{"formula": "tetragonal PH₄I", "sg": "P4/nmm, No. 129", "case": "Sn_P defect, sublattice concentration 1/8", "xc": "r²SCAN+D3(BJ)", "total spin moment m_s of the cell [Bohr magnetons]": 1, "largest local magnetic moment (spin contribution) [Bohr magnetons]": 0.081}
{"formula": "Cu4MnTe4", "sg": "I-42m", "xc": "PET-OMat-S (machine-learned potential)", "remark": "without LO-TO splitting", "highest-frequency Γ mode without LO–TO splitting [cm-1]": 197}
{"formula": "orthorhombic Pt₅NiAs", "sg": "Pmmm, No. 47", "xc": "PBEsol+DMFT", "largest screened d-shell local moment in the paramagnetic phase [Bohr magnetons]": 0.598, "maximum short-time (τ = 0) d-shell moment [Bohr magnetons]": 1.071}
{"formula": "hexagonal Ru₃Rh", "sg": "P6₃/mmc, No. 194", "case": "Mn_Ru defect, sublattice concentration 1/18", "xc": "GGA-PBEsol", "D(E) averaged from about 0.4 eV below to about 0.4 eV above E_F [states/eV per atom]": 0.912, "spin polarisation of the electronic states near the Fermi level [%]": 2.91, "total spin moment m_s of the cell [Bohr magnetons]": 1.231, "largest local magnetic moment (spin contribution) [Bohr magnetons]": 1.727}